Calculations on thermal ALD of Ru on Ru(10-15) from Ru(EtCp)(dmpd), then O2 (doses: 10 Pa for 2 s then 100 Pa for 10 s, with 5 s purges, dmpd: 2,4-dimethylpentadienyl) with a mean-field microkinetic model on RPBE//rev-vdW-DF2 (worse than guessing on published processes) (remark: this model missed its lab check; every site acts as a step edge in the model; the precursor already loosens a ligand as it lands; the model has no sink for the precursor's carbon, so any that stays limits growth; saturation is unsure, as dense layers rebuild the surface; etching; that may be false, as this functional puts deposition too far uphill; etching may be this functional's error) yield a net Ru growth per cycle at 300 °C of -190 atoms/nm².
Calculations on an H atom (neighbours In at 1.80 Å (which has 4 O), In at 2.12 Å (5 O); nearest O at 2.27 and 2.66 Å) at an O vacancy with one H 3.1 Å away (charge -1; as H on metal; the missing O was bonded to 4 In; the metals nearest to the vacant site are In at 1.7 Å, In at 1.9 Å, In at 2.2 Å, In at 3.1 Å and In at 3.7 Å) in amorphous indium gallium zinc oxide with an atomic ratio of In:Ga:Zn = 10:1:1 with HSE06 on r2SCAN geometries (remark: such values missed their lab check, which had only other elements; a learned potential made the glass; it may ionize in a larger cell; metals trap two of the electrons, and in HSE06 such forms are almost never as stable as charge +1) yield an electric quadrupole coupling constant C_Q of the ²H nucleus of 0.066 MHz and a quadrupolar asymmetry of 0.09.